With r2SCAN, we obtain for MnRuAs4 in P21212, #18 a highest magnetic moment on any atom of 3.11 μB, a magnetization of 0.00 T and a FM stabilisation energy against the most favourable competing order of -19 meV per magnetic atom.
With r²SCAN+rVV10, we obtain for rock-salt NbC in Fm-3m a bulk modulus B0 of 317 GPa. When NbC (Fm-3m) is measured, the bulk modulus is 307 GPa (initial value from lattice parameter compression, shock-based marker pressure scale, high-pressure X-ray diffraction).
With r²SCAN with spin-orbit coupling, we obtain for Cd2Zn2TeSe3 in C2 a spin-orbit split-off energy ΔSO (r2SCAN) of 0.503 eV, a spin splitting at the top of the valence band with the r2SCAN meta-GGA of 0.000 meV, a linear spin-splitting coefficient at the valence band maximum (r2SCAN) of 0.05 eV Å, a Rashba contribution to the spin texture at the valence band edge (r2SCAN) of 0.00 % and a r2SCAN spin splitting at the conduction band minimum of 0.000 meV.
With r2SCAN, we obtain for Pb16Ti15WO48 in I4mm a crystal density of 7.95 g/cm3, an energy above the convex hull of competing phases of 20 meV atom⁻¹, a cohesive energy (E_coh) of 5.73 eV per atom and a density of states at the Fermi level of 0.07 per eV per atom.